First-principles data

Sc2SiI2 (space group R-3m); r2SCAN; r2SCAN electron-phonon coupling constant λ at a doping of 0.1 electrons per atom 0.12; α²F-weighted log-average phonon energy from r2SCAN with 0.1 excess electrons per atom 21.3 meV; superconducting critical temperature Tc at an electron doping of 0.1 per atom (anisotropic theory, r2SCAN) 0.0 K; r2SCAN superconducting Tc for n-type doping of 0.1 electrons/atom 0.0 K
CaAgBi (space group P63mc); r2SCAN; r2SCAN electron-phonon coupling constant λ at a doping of 0.1 electrons per atom 0.64; α²F-weighted log-average phonon energy from r2SCAN with 0.1 excess electrons per atom 5.5 meV; superconducting critical temperature Tc at an electron doping of 0.1 per atom (anisotropic theory, r2SCAN) 1.7 K; r2SCAN superconducting Tc for n-type doping of 0.1 electrons/atom 1.6 K
antifluorite lithium telluride; r2SCAN; r2SCAN electron-phonon coupling constant λ at a doping of 0.1 electrons per atom 0.47; α²F-weighted log-average phonon energy from r2SCAN with 0.1 excess electrons per atom 17.4 meV; superconducting critical temperature Tc at an electron doping of 0.1 per atom (anisotropic theory, r2SCAN) 1.7 K; r2SCAN superconducting Tc for n-type doping of 0.1 electrons/atom 1.5 K
orthorhombic RaSnSeS2 (space group Pnma, orthorhombic); r2SCAN; r2SCAN electron-phonon coupling constant λ at a doping of 0.1 electrons per atom 0.65; α²F-weighted log-average phonon energy from r2SCAN with 0.1 excess electrons per atom 13.2 meV; superconducting critical temperature Tc at an electron doping of 0.1 per atom (anisotropic theory, r2SCAN) 3.9 K; r2SCAN superconducting Tc for n-type doping of 0.1 electrons/atom 3.9 K
monoclinic YCu2ScTe4 (yttrium copper scandium telluride) (space group P2/m, monoclinic); r2SCAN; r2SCAN electron-phonon coupling constant λ at a doping of 0.1 electrons per atom 0.32; α²F-weighted log-average phonon energy from r2SCAN with 0.1 excess electrons per atom 8.7 meV; superconducting critical temperature Tc at an electron doping of 0.1 per atom (anisotropic theory, r2SCAN) 0.1 K; r2SCAN superconducting Tc for n-type doping of 0.1 electrons/atom 0.0 K